Simulation summary

With r²SCAN, we obtain for Sc4NiGe3 [Pmm2] a Fermi-level density of states of 0.69 per eV per atom.

Calculations on UNpSbN2 [I4mm] with r²SCAN yield a Fermi-level density of states of 0.096 per eV per atom.

With r²SCAN, we obtain for Nb5Cu4Si4 [I4/m] a Fermi-level density of states of 0.28 per eV per atom.

Calculations on TiTaFeRu [F-43m] with r²SCAN yield a Fermi-level density of states of 0.44 per eV per atom.

Calculations on SrNi2Zn [R-3m] with r²SCAN yield a Fermi-level density of states of 0.52 per eV per atom.

Calculations on HfNbRu2 [P4/mmm] with r²SCAN yield a Fermi-level density of states of 0.78 per eV per atom.

Calculations on LaMnGe2 [Cmcm] with r²SCAN yield a Fermi-level density of states of 0.37 per eV per atom.

With r²SCAN, we obtain for MnPd7Sb2 [I4/mmm] a Fermi-level density of states of 0.32 per eV per atom.

Calculations on Sc3Mg2Al [P4/mmm] with r²SCAN yield a Fermi-level density of states of 0.61 per eV per atom.

Calculations on Sc2Cu2In [P4_2/mnm] with r²SCAN yield a Fermi-level density of states of 0.75 per eV per atom.

Calculations on CaMgPt [P-62m] with r²SCAN yield a Fermi-level density of states of 0.33 per eV per atom.

Calculations on YTiCo [P4/nmm] with r²SCAN yield a Fermi-level density of states of 1.34 per eV per atom.